We ran r2SCAN+SOC on LaAuGe [P63mc] (+0.8% uniaxial deformation along [0001]) (remark: doubtful) and found that its electronic DOS in a window of about ±0.2 eV centered on the Fermi energy is 0.221 states/eV per atom.
When rhombohedral double perovskite Ba2LaIrO6 (in the unit cell of Ba2LaTaO6) is calculated with DFT-PBE, the electronic DOS in a window of about ±0.2 eV centered on the Fermi energy is 0.363 states/eV per atom, the spin polarization near the Fermi level is -86.77 % and the maximum local spin moment is 1.092 μ_B.
We ran DFT-PBEsol on ScLiGe [P63mc] and found that its electronic DOS in a window of about ±0.2 eV centered on the Fermi energy is 0.253 states/eV per atom, its polycrystalline shear modulus in the Voigt-Reuss-Hill approximation is 61.82 GPa, its isotropic Young's modulus in the Voigt–Reuss–Hill (VRH) scheme is 144.8 GPa, its stiffness matrix element C11 is 158.6 GPa, its stiffness matrix element C12 is 32.60 GPa and its stiffness matrix element C13 is 39.54 GPa.
We ran DFT (LDA) on PbAlGeH [P3m1] (in the unit cell of BaAlGeH) and found that its electronic DOS in a window of about ±0.2 eV centered on the Fermi energy is 0.144 states/eV per atom and its mean carrier speed at the Fermi energy is 5.633 10⁵ m/s.
When LuNi2Sn [Fm-3m] (in the unit cell of LiNi2Sn) is calculated with WC, the electronic DOS in a window of about ±0.2 eV centered on the Fermi energy is 0.568 states/eV per atom, the mean carrier speed at the Fermi energy is 3.884 10⁵ m/s and the maximum local spin moment is 0.000 μ_B.
We ran DFT-PBE on hcp calcium [P63/mmc] (input structure: Cmcm, No. 63) and found that its electronic DOS in a window of about ±0.2 eV centered on the Fermi energy is 1.237 states/eV per atom, its mean carrier speed at the Fermi energy is 3.327 10⁵ m/s, its Drude ħω_p (rms average over x, y and z) is 3.187 eV, its in-plane Drude plasma frequency is 2.851 eV, its Drude ħω_p (c-axis component) is 3.771 eV and its (ρλ)_avg over directions is 22.18 10⁻¹⁶ Ω m².
We ran DFT-PBE on TaSiC2 [P-6m2] and found that its electronic DOS in a window of about ±0.2 eV centered on the Fermi energy is 0.431 states/eV per atom.
When W2Nb [P-3m1] (in the unit cell of W2Mo) is calculated with DFT-PBE, the electronic DOS in a window of about ±0.2 eV centered on the Fermi energy is 0.435 states/eV per atom and the mean carrier speed at the Fermi energy is 8.320 10⁵ m/s.